DFT results

| formula | symmetry | case | functional | intraband plasma energy ħω_p [eV] |
|---|---|---|---|---|
| orthorhombic Li2Mg4Ag2Si3 | Immm, No. 71 | - | r2SCAN, from the optical spectrum | 1.57 |
| cubic SrPd | Pm-3m, No. 221 | - | r2SCAN, from the optical spectrum | 3.27 |
| monoclinic NbSeS | Cm, No. 8 | wavelength: 550, thickness: 200 | r2SCAN, from the optical spectrum | 1.92 |
| tetragonal Y2ZnO2 | I4/mmm, No. 139 | - | r2SCAN, from the optical spectrum | 4.56 |
| NiAs-type VP | P63/mmc | - | r2SCAN, from the optical spectrum | 2.54 |
| tetragonal Zr2CuSb3 | P-4m2, No. 115 | - | r2SCAN, from the optical spectrum | 3.58 |
| tetragonal Li2CaBi2 | I4/mmm, No. 139 | wavelength: 633, thickness: 10 | r2SCAN, from the optical spectrum | 4.96 |
| CoTeSeBr2 | Pm | wavelength: 1064, thickness: 10 | r2SCAN+rVV10, from the optical spectrum | 2.81 |
| cubic Laves phase CaNi2 | - | - | r2SCAN, from the optical spectrum | 3.30 |
| trigonal CuHg2SbF6 | P-31m, No. 162 | - | r2SCAN+rVV10, from the optical spectrum | 4.64 |
| tetragonal Li2BiSb | P4/mmm, No. 123 | - | r2SCAN, from the optical spectrum | 8.35 |
| hexagonal Ca2GaSiC6 | P-6m2, No. 187 | - | r2SCAN, from the optical spectrum | 4.33 |